First-principles data

crystal	symmetry	method	remark	energy of mixing from In4S2SeTe3 and Bi4S2SeTe3 in the Imm2 structure [meV/atom]
InBi3S2SeTe3	Imm2	SOGGA	doubtful: it includes the strain energy of another functional's geometry	-3.940